DFT results

monoclinic hafnium oxide [P21/c, No. 14], Nb–Mg defect pair (Nb_Hf–Mg_Hf), charge -2, spin 1/2, about C1 symmetry, nucleus: O with 1 Nb at 1.92 Å, 1 Mg at 2.05 Å and 1 Hf at 2.08 Å, 1.92 Å from the atom with the most spin by r²SCAN on HSE06 geometries (remark: in a test radical the isotropic part was over 25% off the all-electron value) => isotropic ¹⁷O hyperfine coupling a -0.10 MHz, axial ¹⁷O hyperfine coupling b (A∥ = a + 2b) -5.70 MHz
tetragonal P42/nmc ZrO2 with La and V substituting 3.12% and 3.12% of the cations, respectively, no applied stress, one SQS realization with cell contents Zr30LaVO64 by r²SCAN+rVV10 => effective coordination number of O 3.2, mean bond length of O 2.129 Å